Calculated properties

Calculations on tetragonal Ta2CrRu (space group No. 123) with PET-OMat-S (machine-learned potential) yield a softest optical mode frequency at q = 0 (negative if unstable) of 98.54 cm^-1.